DFT results

With B3LYP-D4/C-PCM, we obtain for the Si(NHSiH3)2F-NHSiH3 + H2O reaction in aqueous solution (H2PO4⁻-assisted Si–N cleavage, silicon nitride cluster model) (3 further explicit waters, etchant at 1 mol/L, associative path) (remark: this method missed its lab check; ωB97M-V's Si-N barriers are far below those from measured etch rates) a Gibbs energy change at 25 °C on going from the structure at the foot of the ωB97M-V barrier to the one at its top of 48.7 kJ mol⁻¹. Calculations on the Si-C bond-breaking step in wet etching of low-k SiCOH (modeled by the Si(OSiH3)3-CH3 cluster) by H3PO4 in water (3 further explicit waters, etchant at 1 mol/L, direct path with no adduct) with B3LYP-D4/C-PCM (remark: this method missed its lab check) yield a Gibbs energy change at 25 °C on going from the structure at the foot of the ωB97M-V barrier to the one at its top of 203.0 kJ mol⁻¹.